Computed values

When indium dissolved at low concentration in Ag24InSn7 (Imm2, no. 44) is calculated with r²SCAN, the dissolution energy of the dopant is -0.28 eV, the enthalpy of solution of the dopant at saturation is -0.03 eV, the dopant relaxation volume is -2.1 Å^3 and the solute-vacancy binding energy is -0.03 eV.
We ran r²SCAN on the (001) facet of barium chromate (BaCrO4) (I4_1/a, no. 88) (no spin) and found that its ionization potential (IP) is 6.93 eV.
When the Ca_In defect in indium arsenide (InAs) is calculated with the study of a defect (r2SCAN+rVV10, against HSE06's band edges), the energy of formation of the defect with the Fermi energy at the gap centre, in the growth limit that favours it is 1.78 eV.
When Ba3InO (Pm-3m, no. 221) is calculated with r²SCAN, the K0 is 34 GPa.
We ran r²SCAN on Mg2RhAs (F-43m, no. 216) and found that its net magnetization is 0.00 Bohr magnetons per atom.
When Sr3Ir (Pnma, no. 62) is calculated with vdW-DF-cx, the calculated E_gap is 0.00 eV.
When ordered Ca4Hg0.5Zn0.5Fe3Si8O24 (C2, no. 5) (gap: HSE06, wavelength: 589, thickness: 500) is calculated with an independent-particle absorption spectrum (r2SCAN+U, shifted to HSE06's gap), the calculated optical absorption edge minus bandgap is 1.52 eV, the real part of the complex refractive index at 589 nm is 1.77 and the birefringence at 589 nm is 0.030.
We ran r2SCAN+rVV10 on BaMg2P2 (P-3m1, no. 164) and found that its net magnetization is 0.00 Bohr magnetons per atom.
We ran r²SCAN on the (11-21) facet of Mn6Si2B (P-62m, no. 189) and found that its surface energy γ is 1.91 J m⁻².
We ran r²SCAN on the O_i defect in Cu7Si (Fm-3m, no. 225) (remark: sensitive to the k-mesh) and found that its binding energy of an extra oxygen atom to the host lattice is 0.58 eV.
When Bi3(Se2O5)(SeO3)3F (P2_1, no. 4) is calculated with r²SCAN, the shear modulus G is 20 GPa and the modulus of elasticity in tension is 49 GPa.
We ran r²SCAN on Y3ZrO6 (R-3, no. 148) and found that its average volume per atom is 14.5 A^3/atom.
When GdSc2N3 (P-3m1, no. 164) is calculated with r²SCAN, the ρ_calc is 6.32 g/cc, the energy above the convex hull of competing phases is 74 meV/atom, the E_coh per atom is 6.38 eV per atom and the D(EF) is 0.01 per eV per atom.
We ran r²SCAN on Sr4InO5 (I4, no. 79) and found that its K0 is 90 GPa.
We ran r²SCAN on the (001) surface of Ag3InF6 (P21/c) and found that its ionization potential (IP) is 6.46 eV.
We ran G0W0@r2SCAN (with r2SCAN's spin-orbit coupling added) on Ba2Ag2Te3 (C2/m, no. 12) and found that its minimum vertical band gap from one-shot GW with spin-orbit coupling is 2.21 eV and its calculated offset of the smallest direct gap above the band gap in G0W0 with SOC is 0.15 eV.
We ran r2SCAN+rVV10 on the (112) facet of PbPo2 (I4/mcm, no. 140) and found that its surface energy γ is 0.33 J m⁻².
When the (100) facet of Cu2CdGeTe2Se2 (Fmm2, no. 42) is calculated with r²SCAN, the surface energy γ is 0.40 J m⁻².
When the Al_i defect in Sc5Si3 (P6_3/mcm, no. 193) is calculated with r²SCAN, the change in total magnetic moment of the cell on adding one Al atom is 0.00 μ_B.
When HgTe (F-43m) is calculated with HSE06+D3, the formation energy from the elements is -0.20 eV per atom. Measurements on HgTe (F-43m) find a formation enthalpy of -33.89 kJ/mol.
We ran r²SCAN on Y5Pd2 (C2/c) (remark: the magnetic order is undecided) and found that its maximum local moment m_max is 0.03 μ_B, its μ_0M_s is 0.02 T, its spin polarization ratio at the Fermi energy (absolute value) is 12 % and its FM stabilisation energy against the most favourable competing order is 2 meV per magnetic atom.
When ordered Sn0.875Si0.125O2 (Immm, no. 71) is calculated with r²SCAN, the K0 is 213 GPa.
We ran r2SCAN+rVV10 on the (110) facet of N2S3O (Cc, no. 9) and found that its surface energy γ is 0.16 J m⁻².
When Li2ZnSnS4 (Pc) is calculated with r²SCAN, the net magnetization is 0.00 Bohr magnetons per atom.
When Pr2CuS (Cmcm, no. 63) is calculated with r²SCAN (remark: 4f moments left out), the net magnetization is 0.00 Bohr magnetons per atom.
When the (010) surface of ZnIn2GeN4 (Pc) is calculated with r²SCAN, the ionization potential (IP) is 5.26 eV.
When CuZn3InS5 (P1, no. 1) is calculated with r2SCAN+rVV10, the lowest antisite pair formation energy is 0.07 eV.
When the (01-14) surface of Zn2Mn2Nb2O9 (P-3c1) is calculated with r²SCAN, the surface energy γ is 0.99 J m⁻².
When MnZr7O16 (P1, no. 1) is calculated with r²SCAN, the K0 is 214 GPa.
We ran r2SCAN+U on Ba7W16SbO48 (P1, no. 1) and found that its K0 is 78 GPa.
We ran r²SCAN on the (112) facet of Ta4GeB (P4/mcc, no. 124) and found that its surface energy γ is 2.87 J m⁻².
When TiMnBe4 (F-43m, no. 216) is calculated with r²SCAN, the formation energy from the elements is -0.30 eV per atom.